Q: What does r2SCAN+SOC give for a free-standing 2D crystal of ZrTiTe₃Se (remark: doubtful: it includes the strain energy of another functional's geometry)?
A: The formation energy per atom is -1.02 eV/atom.

Q: What does PBE give for a neutral In vacancy (next to 1 In, 1 S and 2 Te) in a sheet of In4TeSeS2 (32-atom cell) (remark: doubtful: the moment doesn't fit the electron count, so bands are partly filled on this k-mesh)?
A: The net spin magnetic moment per cell is 0.500 μ_B and the maximum site-projected spin moment is 0.115 μ_B.

Q: What does PBE give for Hf₂S (dihafnium sulfide) (P6₃/mmc, hexagonal)?
A: The electronic density of states near the Fermi level (within about 0.2 eV) is 0.428 states/eV per atom.

Task: estimate the PBEsol result for the (010) face of Zn₂CdHg₃Te₆ (Cm, monoclinic) (20.1 Å film).
Answer: calculated direct gap Eg,dir 0.619 eV

Q: What does r²SCAN give for Fe substituting for Mn (site 1 of 2) in Mn₂CoNiP₂ (P2₁/m, monoclinic) (25% Fe)?
A: The electronic density of states near the Fermi level (within about 0.4 eV) is 0.497 states/eV per atom, the spin polarization near the Fermi level is -32.49 %, the net spin magnetic moment per cell is 10.26 μ_B and the maximum site-projected spin moment is 2.868 μ_B.

Q: What does PBE give for the (110) face of Pt₂Pd₃ (Immm, orthorhombic) (9.1 Å film)?
A: The mean nearest-neighbour distance is 2.752 Å, the height difference between the highest and lowest nuclei in the film is 6.945 Å and the minimum interatomic distance is 2.720 Å.

Task: estimate the PBE result for Pb substituting for Sb in NaSb₃F₁₀ (P6₃, hexagonal) (1 in 6).
Answer: maximum site-projected spin moment 0.129 μ_B

Task: estimate the r²SCAN result for RbAg₄In₆ (P6̄m2, hexagonal).
Answer: lattice parameter a 8.206 Å and lattice constant c 4.581 Å

Task: estimate the EAM (force field) result for the (10-10) surface of CoAg (P63/mmc) (9.2 Å film).
Answer: surface energy 1.02 J m-2

Q: What does PBEsol give for the (100) face of LaSi₂NbO₈ (I4̄m2, tetragonal) (3.4 Å film)?
A: The CBM depth below vacuum is 5.32 eV.

Task: estimate the PBEsol result for the (110) face of zinc-blende ZnSe (F4̄3m, cubic) (10.0 Å film).
Answer: ionization potential 5.66 eV
In experiments on it, the ionisation energy is 6.82 eV ((110) face, photothreshold).

Q: What does PW91 give for the (010) face of ordered TaAs₀.₅P₀.₅ (Imm2, orthorhombic) (5.1 Å film)?
A: The electronic density of states near the Fermi level (within about 0.2 eV) is 0.776 states/eV per atom.

Q: What does PBE+D3(BJ) give for a free-standing 2D crystal of TiSnS₂Se₂ (P2/m, monoclinic) (1 layer)?
A: The cleaving energy is 0.39 J m-2.

Task: estimate the SevenNet-l3i5 (machine-learned potential) result for AlGa₂Nb₃N₈ (Pm, monoclinic).
Answer: V/N 14.8 Å3/atom

Task: estimate the r²SCAN result for a (110) film of AlP (about 12 Å thick).
Answer: calculated direct gap Eg,dir 1.956 eV

Q: What does r²SCAN give for the (110) face of SnSe₂ (stannic selenide) (I4̄2d, tetragonal) (22.3 Å film)?
A: The surface energy is 0.51 J m-2.